Calculated properties

tetragonal HfTaGe (P4/nmm) / mBEEF / density of states within about 0.4 eV of the Fermi level 0.370 states/eV per atom
orthorhombic B4PAsSb2 (Pmm2) / DFT-r2SCAN / longest distance from P to its first shell of neighbours 2.057 Å
hexagonal zinc telluride (P6_3mc), under biaxial strain of +1.2% in the (10-10) plane / AM05+U (remark: doubtful) / mean electronic relative permittivity 8.283 / long-wavelength refractive index (mean over directions) 2.878 [experiment: unstrained ZnTe (cubic (-43m), F-43m): refractive index = 2.91 (at 700 nm); unstrained ZnTe (zincblende, F-43m): electronic permittivity = 7.3]
tetragonal ScZr3 (P4/mmm) / PET-OMat-S (machine-learned potential) / bulk modulus 74 GPa
hexagonal Cd3BAsO3 (P6_3/mmc) / DFT-PBEsol / energy of formation -1.09 eV per atom
CaFe2HfO6 (R3) / MS-B86bl (remark: not the ground state) / volume 12.0 Å³ per atom
trigonal SrCaNI (P-3m1) / r2SCAN+SOC / volume 24.8 Å³ per atom
SrCaMgTeO6 (Cm) / DFT-r2SCAN / mean electron mass 0.50 electron masses
hexagonal Na3Sr3AsSb2 (P-62m) / MS1 / calculated band gap 1.56 eV
monoclinic ordered BeSiP1.5Sb0.5 (C2) / PET-OMAD-S (machine-learned potential) / volume 18.1 Å³ per atom
tetragonal Au2ZnGeSe4 (I-4) / DFT-HSE06 (remark: doubtful: the gap is so narrow that the bands may be inverted) / hole mass (harmonic mean over directions) 0.077 m_e
hexagonal CaVB4 (P6/mmm) / DFT-HSE06 / lowest optical phonon at the zone centre (negative if imaginary) 229.2 cm⁻¹